Calculated properties

We ran r2SCAN on CoMo (P4/mmm, no. 123) and found that its volume is 13.1 Å³/atom.

When ScSe2 (C2/m) is calculated with r²SCAN+rVV10, the volume is 23.9 Å³/atom.